Simulation summary

crystal	symmetry	case	method	average DOS within approximately ±0.4 eV of the Fermi level [states/eV per atom]
Hf4S3Se3Te2	P1	-	HSE06+D3(BJ)	0.112
rhombohedral CuCo₃Ni₂S₈	R3m	neutral Cu on the Co site, calculated in a cell of 28 atoms	DFT-LDA	0.591
cubic V₂MoCr	Fm3̄m	neutral vanadium on the Mo site, calculated in a cell of 32 atoms	MS-B86bl	1.040
L12 TiAl₃	-	Cu incorporated on the Ti sublattice, 1/8 substitution	GGA-PBEsol	0.487
Bi3S4	R-3m	I substituting for S (3-fold site), 1 in 16	r²SCAN+D3(BJ)	0.360
tetragonal W₆PtNi	P4/mmm	Li incorporated on the Ni sublattice, 1/4 substitution	r²SCAN	0.714
orthorhombic ScNi₂Ge₃	Fmmm	Pt incorporated on the Ni sublattice (5-fold site), 1/8 substitution	HSE	0.362
monoclinic Ta₃ReS₆Se₂	Cm	P incorporated on the Se sublattice, 1/4 substitution	HISS	0.216
Ca2Cu3O5	Cmmm	-	r²SCAN+D3(BJ)	0.245
tetragonal WPt₉In₂	P4/mmm	neutral In vacancy, calculated in a cell of 24 atoms	r²SCAN	0.626
hexagonal SrPt₄B	P6/mmm	neutral Pt vacancy (13-fold site), calculated in a cell of 36 atoms	MS1	0.488
CaZn11	I41/amd	Hg substituting for Zn (site 3 of 3), 1 in 22	r²SCAN	0.187
hexagonal Cu₆ZnGa	P6̄m2	Pd incorporated on the Cu sublattice (site 1 of 2), 1/18 substitution	HSE	0.220
tetragonal Rh₂NiGa₃	P4/mmm	-	r²SCAN+rVV10	0.421
rhombohedral Ti₃Nb₃Ir₂	R32	neutral Nb vacancy, calculated in a cell of 32 atoms	GGA-PBEsol	0.916
hexagonal Mg₆ZnIn₂	P6̄2m	-	GGA-PBEsol	0.395